Computed values

compound & system & functional & remark & log10 of the rate of crossing the barrier in s⁻¹ (from the gas at 1 Torr, per free site, 100 °C) & log10 of the rate of crossing the barrier in s⁻¹ (from the gas at 1 Torr, per free site, 200 °C) & log10 of the rate of crossing the barrier in s⁻¹ (from the gas at 1 Torr, per free site, 300 °C) & log10 of the rate of crossing the barrier in s⁻¹ (from the gas at 1 Torr, per free site, 400 °C) & log10 of the rate constant of crossing the barrier in s⁻¹ (from the adsorbed state, 100 °C) & log10 of the rate constant of crossing the barrier in s⁻¹ (from the adsorbed state, 200 °C) \\
\hline
α-cristobalite SiO2(101) with 4.9 single silanols per nm² & reaction O-SiCl3* + H2O2 → O-SiCl2(OOH)* + HCl (co-reactant's ligand exchange; following O-H* + SiCl4 → O-SiCl3* + HCl; the grafted Si is bonded to one O of the surface), 1.63 nm² cell & transition-state theory on HSE06-D3(BJ)//r²SCAN+rVV10 with a ωB97M-V cluster correction & r2SCAN+rVV10 missed its lab check on barriers & -5.3 & -4.2 & -3.5 & -3.0 & -1.7 & 0.8 \\